{"formula": "individual Mn atom on the (0001) surface of Ru", "case": "adsorption only, no surface reaction", "xc": "r2SCAN+rVV10", "remark": "this method missed its lab check", "adatom binding energy Eb, free-atom reference (positive = bound) [eV]": 3.65}